| compound | symmetry | theory | result |
|---|---|---|---|
| Rh2Al9 | P21/c | r2SCAN | total magnetic moment per atom 0.00 μB/atom |
| NiPt8 | I4/mmm | r2SCAN | ΔHf -0.05 eV per atom |
| Eu3HgO | Pm-3m | r2SCAN | V/N 25.1 Å³ per atom |
| 12R-Rb2LiFeF6 | R-3m | r2SCAN+U | crystal density 4.05 g/cm^3; decomposition energy (negative if stable) -9 meV/atom |